{"compound": "Ba3CaRuO6", "space_group": "#167", "method": "r²SCAN and HSE06", "remark": "has imaginary modes", "ion-clamped dielectric constant": 4.31, "refractive index (RI)": 2.08, "birefringence": 0.033, "normal-incidence reflectivity from ε∞": 0.122, "high-frequency polarizability α∞ [Å³ per formula unit]": 22.3, "highest polar longitudinal optical phonon frequency [cm^-1]": 589}
{"compound": "TiTaO4", "space_group": "#35", "method": "r²SCAN+U and HSE06", "remark": "has imaginary modes", "ion-clamped dielectric constant": 5.26, "refractive index (RI)": 2.29, "birefringence": 0.226, "normal-incidence reflectivity from ε∞": 0.154, "high-frequency polarizability α∞ [Å³ per formula unit]": 9.60, "highest polar longitudinal optical phonon frequency [cm^-1]": 849}
{"compound": "Tl5Nb2S4Cl9", "space_group": "Immm", "method": "HSE", "ion-clamped dielectric constant": 4.59, "refractive index (RI)": 2.14, "birefringence": 0.117, "normal-incidence reflectivity from ε∞": 0.132, "high-frequency polarizability α∞ [Å³ per formula unit]": 66.6}
{"compound": "BaTiOF4", "space_group": "#57", "method": "HSE", "ion-clamped dielectric constant": 2.85, "refractive index (RI)": 1.69, "birefringence": 0.171, "normal-incidence reflectivity from ε∞": 0.066, "high-frequency polarizability α∞ [Å³ per formula unit]": 8.92}
{"compound": "EuMgH4", "space_group": "#36", "method": "HSE", "ion-clamped dielectric constant": 4.68, "refractive index (RI)": 2.16, "birefringence": 0.055, "normal-incidence reflectivity from ε∞": 0.135, "high-frequency polarizability α∞ [Å³ per formula unit]": 9.23}
{"compound": "Al2Sn(BO3)2F2", "space_group": "#141", "method": "HSE", "ion-clamped dielectric constant": 2.41, "refractive index (RI)": 1.55, "birefringence": 0.016, "normal-incidence reflectivity from ε∞": 0.047, "high-frequency polarizability α∞ [Å³ per formula unit]": 13.8}
{"compound": "CaC2-type BaO2", "method": "HSE", "ion-clamped dielectric constant": 3.21, "refractive index (RI)": 1.79, "birefringence": 0.081, "normal-incidence reflectivity from ε∞": 0.081, "high-frequency polarizability α∞ [Å³ per formula unit]": 5.05, "lab value": "refractive index = 1.775 (at 589 nm, middle principal value)"}
{"compound": "Li3IrH6", "space_group": "#62", "method": "r²SCAN", "remark": "has imaginary modes", "ion-clamped dielectric constant": 3.74, "refractive index (RI)": 1.93, "birefringence": 0.069, "normal-incidence reflectivity from ε∞": 0.101, "high-frequency polarizability α∞ [Å³ per formula unit]": 9.72, "highest polar longitudinal optical phonon frequency [cm^-1]": 2234}
{"compound": "BaSF", "space_group": "#12", "method": "r²SCAN", "ion-clamped dielectric constant": 3.57, "vibrational part of the static dielectric constant": 5.97, "refractive index (RI)": 1.89, "birefringence": 0.120, "normal-incidence reflectivity from ε∞": 0.095, "high-frequency polarizability α∞ [Å³ per formula unit]": 7.53}
{"compound": "ferroelectric BaAl2O4", "method": "r²SCAN", "ion-clamped dielectric constant": 2.86, "vibrational part of the static dielectric constant": 7.90, "refractive index (RI)": 1.69, "birefringence": 0.001, "normal-incidence reflectivity from ε∞": 0.066, "high-frequency polarizability α∞ [Å³ per formula unit]": 9.51}
{"compound": "nabimusaite (KCa12Si4O18(SO4)2F)", "method": "HSE", "ion-clamped dielectric constant": 2.73, "refractive index (RI)": 1.65, "birefringence": 0.015, "normal-incidence reflectivity from ε∞": 0.060, "high-frequency polarizability α∞ [Å³ per formula unit]": 53.2}
{"compound": "BiGaO3", "space_group": "#26", "method": "r²SCAN", "ion-clamped dielectric constant": 5.15, "vibrational part of the static dielectric constant": 44.4, "refractive index (RI)": 2.27, "birefringence": 0.194, "normal-incidence reflectivity from ε∞": 0.151, "high-frequency polarizability α∞ [Å³ per formula unit]": 8.91}